Task: estimate the SevenNet-l3i5 (machine-learned potential) result for Al2B3P4As (R3m) ((0001) in-plane biaxial strain of -3%).
Answer: volume 14.4 Å³/atom

Task: estimate the HSE06+D3(BJ) result for V2Te9 (C2/c).
Answer: calculated smallest direct gap 0.890 eV

Task: estimate the PET-MAD-S 1.6 (machine-learned potential) result for Ta5W4Mo (P4/mmm) (+1.5% uniaxial strain along [110]).
Answer: energy relative to the unstrained cell 1.701 meV/atom and uniaxial stress, positive in tension 2.288 GPa

Q: What does GGA-PBEsol give for FeRh2Ga3 (P4/mmm)?
A: The volume is 12.8 Å³/atom.

Q: What does BEEF-vdW give for Rh6CuNiAl4 (I4/mmm)?
A: The magnetic moment is 0.13 μB/atom.

Task: estimate the r²SCAN result for SrCu4Ge3 (P4/mmm) (constrained to the SrAg4Ge3 lattice).
Answer: bulk modulus 16 GPa

Q: What does r2SCAN-L give for NiVO4 (P2/c) (under 6 GPa)?
A: The magnetic moment is 0.17 μB/atom.

Measurements on unstrained ZnS (hexagonal (C6v)) find an electron mass of 0.28 m_e (single crystal).
Q: What does r²SCAN give for 6H-ZnS (P63mc) (-3% uniaxial strain along [11-20])?
A: The electron effective mass is 0.20 m_e.

Q: What does r2SCAN+rVV10 give for YNiCu (Pmma)?
A: The formation energy is -0.28 eV/atom.

Task: estimate the PET-OMat-S (machine-learned potential) result for Nb2Ti3N5 (P-6m2).
Answer: bulk modulus 275 GPa

Task: estimate the MACE-MPA-0 (machine-learned potential) result for Cd3Zn2Se3Te2 (R3m) (under 1 GPa).
Answer: volume 23.5 Å³/atom

Task: estimate the r²SCAN result for HfPo (P63/mmc).
Answer: elastic constant C13 57.83 GPa, elastic constant C33 173.4 GPa, elastic constant C44 69.17 GPa, Poisson's ratio (Hill average) 0.227, longitudinal speed of sound in a polycrystal 3.613 km/s and transverse speed of sound in a polycrystal 2.146 km/s